formula & case & method & remark & log10 k$_{fwd}$ (k$_{fwd}$ in s⁻¹, adsorbed reactant) at 400 °C \\
\hline
amorphous HfO2 with 6.7 OH per nm² & reaction O-H* + MoCl5 → O-MoCl4* + HCl at a full inhibitor layer of trimethoxy(propyl)silane (bound by Si(nPr)(OMe)3 + H* → SiC5H13O2* + CH4O; 2.5 per nm²), 1.19 nm² cell, gas at 10 Pa & transition-state theory on HSE06-D3(BJ)//r2SCAN+rVV10 & not checked against measurements; from a constrained structure, not a true saddle; its electronic state is in doubt; one patch of a glass that a learned potential made; the true top may be higher; with estimated vibrations & -0.8 \\